With PBEsol on r2SCAN geometries, we obtain for the extrinsic (extra-plane) stacking fault on (0001) in CSi (space group P63mc) (remark: not checked against measurements) a fault energy per unit area of -38.3 mJ/m². Calculations on the laterally shifted antiphase boundary on (110) in GaN (space group F-43m) with PBEsol on r2SCAN geometries (remark: not checked against measurements) yield a fault energy per unit area of 1257 mJ/m². With HSE06 on r2SCAN geometries, we obtain for the (11-20) IDB* in AlN (space group P63mc) (remark: not checked against measurements) a fault energy per unit area of 282 mJ/m². With r2SCAN, we obtain for the I_1 stacking fault on (0001) in AsGa (space group P63mc) (remark: not checked against measurements) a fault energy per unit area of -28.6 mJ/m² and an unrelaxed fault energy of -27.6 mJ/m². Calculations on the (111) nanotwin three interplanar spacings thick in AsB (space group F-43m) (two-interface total) with HSE06 on r2SCAN geometries (remark: not checked against measurements) yield a fault energy per unit area of 29.7 mJ/m². Calculations on the (111) ISF in Si (space group Fd-3m) with HSE06 on r2SCAN geometries yield a fault energy per unit area of 52.7 mJ/m².